Computed values

reaction Ru(CH2CHCHCH2)(PhEt)* → Ru(CH2CHCHCH2)* + PhEt* on Ru(0001) precovered with 10.1 H per nm², 1.59 nm² cell, PhEt: ethylbenzene by rev-vdW-DF2 (remark: this method missed its lab check on clean surfaces' barriers; the search may have missed a lower arrangement of the layer; the clean surface was searched harder than the layer) => change in transition-state energy from the clean surface, with both energies relative to the gas 0.61 eV
H2(ads) → 2 H(ads) on Ir(211) covered with 1.8 CH2CHCH2 nm⁻², slab cell with a surface area of 1.09 nm² by optB88-vdW//rev-vdW-DF2 (remark: the same calculation in rev-vdW-DF2 missed its lab check on clean surfaces' barriers; the saddle is mainly another motion than the bond's breaking; the clean surface's value is doubtful) => change in transition-state energy from the clean surface, with both energies relative to the gas 0.07 eV
O2* → 2 O* on MeCp-precovered Rh(211) (1.7 MeCp nm⁻²), slab cell with a surface area of 1.78 nm² by r²SCAN+rVV10//rev-vdW-DF2 (remark: the same calculation in rev-vdW-DF2 missed its lab check on clean surfaces' barriers; the layer has a lower arrangement that the search missed; counts from the reactant's rearranged layer; the top may be too high, as its layer is in a higher form than the reactant's; the slab's lower magnetic state isn't used; the clean surface's value is doubtful; the clean surface's cell may differ in width) => change in transition-state energy from the clean surface, with both energies relative to the gas -0.23 eV